{"compound": "NpO2Br2", "space_group": "I4/mmm", "method": "r²SCAN+rVV10", "neptunium 6d occupation number per atom": 1.7, "mean energy of the filled neptunium 6d states measured from the valence band edge [eV]": -3.43, "neptunium 5f occupation number per atom": 3.6, "mean energy of the filled neptunium 5f states measured from the valence band edge [eV]": -1.78, "oxygen 2p occupation number per atom": 4.4, "mean energy of the filled oxygen 2p states measured from the valence band edge [eV]": -3.31}
{"compound": "2-MnP4", "space_group": "P-1", "method": "DFT-r2SCAN", "density-of-states mass of conduction electrons [m_0]": 1.5, "electron effective density of states (Nc) at room temperature [cm^-3]": 4.8e+19, "spacing of the two lowest CBs [eV]": 0.18, "effective mass (holes) [m_0]": 1.4, "effective hole mass for density of states calculations [m_0]": 1.7, "effective valence band density of states (300 K) [cm^-3]": 5.7e+19}
{"compound": "BiCu2InSe4", "space_group": "I-42m", "method": "r²SCAN+rVV10", "atomic volume [Å³ per atom]": 26}
{"compound": "BaCa3Si10O6N12", "space_group": "P1", "method": "DFT-r2SCAN", "hydrostatic pressure coefficient of the energy gap [meV/GPa]": 30.0, "calculated ∂Eg/∂(ln V) [eV]": -4.29, "calculated rate of change of the minimum vertical gap with the natural logarithm of volume [eV]": -6.85, "bulk modulus B [GPa]": 143}
{"compound": "CuNb3Se6", "space_group": "P6_3/mcm", "method": "DFT-r2SCAN", "mean Bader charge on copper atoms [e]": 0.56, "mean Bader charge on niobium atoms [e]": 1.47, "mean Bader charge on selenium atoms [e]": -0.83}
{"compound": "TlCeMgBr6", "space_group": "P-31c", "method": "r²SCAN+U", "density-of-states mass of conduction electrons [m_0]": 30, "electron effective density of states (Nc) at room temperature [cm^-3]": 4e+21, "splitting between the lowest CB and the next like-spin CB [eV]": 0.00, "ΔE from CBM to opposite-spin CBM [eV]": 0.85, "effective hole mass for density of states calculations [m_0]": 23, "effective valence band density of states (300 K) [cm^-3]": 2.8e+21}
{"compound": "Tl4AsI7", "space_group": "C2/m", "method": "r²SCAN+rVV10", "thallium 6s occupation number per atom": 2.0, "mean energy of the filled thallium 6s states measured from the valence band edge [eV]": -4.29, "thallium 6p occupation number per atom": 0.9, "arsenic 4s occupation number per atom": 1.9, "mean energy of the filled arsenic 4s states measured from the valence band edge [eV]": -10.39, "arsenic 4p occupation number per atom": 2.8}
{"compound": "Ba2VF8", "space_group": "C2/m", "method": "r²SCAN+U", "magnetic moment on the vanadium atom [μ_B]": 0.78}
{"compound": "C14H14BrF3O2", "space_group": "P-1", "method": "r²SCAN+rVV10", "calculated electronic band gap [eV]": 3.8}
{"compound": "weberite-type Gd3NbO7", "space_group": "Cmcm", "method": "DFT-r2SCAN", "electric field gradient Vzz at Nb [×10²¹ V/m²]": -5.39, "(Vxx − Vyy)/Vzz at the Nb site": 0.78, "absolute value of eQV_zz/h at the niobium nucleus [MHz]": 41.7, "highest NQR transition frequency for Nb [MHz]": 6.60}
{"compound": "LaMgAuIn", "space_group": "F-43m", "method": "DFT-r2SCAN", "reflectivity for light of wavelength 450 nm [%]": 49, "reflectivity for light of wavelength 550 nm [%]": 59, "reflectivity for light of wavelength 633 nm [%]": 67, "reflectivity for light of wavelength 650 nm [%]": 68}
{"compound": "Sc3Ni2PdSn3", "space_group": "P-62m", "method": "DFT-r2SCAN", "ρλ product along the least favorable axis [×10⁻¹⁶ Ω m²]": 164}